Calculated properties

| compound | method | remark | Ec − EF at the interface [eV] | EF − Ev at the interface [eV] |
|---|---|---|---|---|
| monolayer MoTe2 on Bi(0001) | r²SCAN+rVV10 with HSE06 band edges | this method failed a lab check: a barrier's change between two contacts, against spectra | 0.321 | 1.06 |